Calculated properties

Compound; Case; Theory; Remark; Result
S at the coincidence interface of Ru(0001) with β-Si3N4(0001); one solute atom per 1.58 nm², matched at 25:3 surface cells, rotated by 30°, Si3N4 strained by 2.6% and 2.6%; PBEsol; "the same calculation in r2SCAN missed its lab check; an idealized interface, with no sites tried inside the Si3N4"; solute-induced change in the work of separation per solute atom in the Rice-Wang model, solute on the Ru side after fracture (negative = embrittling) -1.96 eV
the gas-phase dissociation Me2C=CH2 → CH3C(CH2)2 + H; parent molecule: isobutene; PBE0-D3(BJ)//ωB97X-D3(BJ); not checked against measurements; bond dissociation energy (BDE) at 0 K 3.60 eV